TiTa2Mo (Fm-3m) was studied in WC (remark: doubtful: it includes the strain energy of another functional's geometry), where its energy difference ΔE with respect to the Immm phase equals 19.40 meV per atom.

Within PET-OMat-S (machine-learned potential), AlNb$_{2}$Mo (Fm$\bar{3}$m) is found to have an energy difference ΔE with respect to the Immm phase of 52.31 meV per atom.

Within PET-MAD-S 1.6 (machine-learned potential), Ti$_{3}$Mo (I4/mmm) is found to have an energy difference ΔE with respect to the Immm phase of 144.4 meV per atom.

TaW$_{7}$ (Cmmm) was studied in WC (remark: doubtful: it includes the strain energy of another functional's geometry), where its energy difference ΔE with respect to the Immm phase equals -0.55 meV per atom.

Within HSE, Cu$_{4}$Al$_{3}$ (C2/m) (remark: doubtful) is found to have an energy difference ΔE with respect to the Immm phase of 24.17 meV per atom.

Mg$_{2}$Au$_{2}$Ga (Fdd2) was studied in r2SCAN+D4 (remark: doubtful: it includes the strain energy of another functional's geometry), where its energy difference ΔE with respect to the Immm phase equals 28.93 meV per atom.

Cu$_{3}$ZnAl$_{2}$ (Imma) was studied in r²SCAN (remark: doubtful: it includes the strain energy of another functional's geometry), where its energy difference ΔE with respect to the Immm phase equals -0.44 meV per atom.

AuLi$_{2}$ (I4$_{1}$/amd) was studied in PET-OMAD-S (machine-learned potential), where its energy difference ΔE with respect to the Immm phase equals 30.62 meV per atom.